compound  symmetry  case  method  remark  substitution energy [eV]
orthorhombic Cu2GeSe3  Imm2  Pt substituting for Ge, 1 in 5  optB88-vdW  doubtful: it includes the strain energy of another functional's geometry  0.8
barium strontium niobium oxide Ba3SrNb2O9  P-3m1  Pt-on-Nb substitution, substituted fraction x = 1/4  DFT-PBEsol  -  8.5
Ga2SSe2  Imm2  As-on-Se substitution, substituted fraction x = 1/18  r²SCAN+D3(BJ)+SOC  doubtful: it includes the strain energy of another functional's geometry  1.8
Ti3AlC  Pm-3m  Ga substituting for Al, 1 in 8  r²SCAN+rVV10+SOC  -  -0.2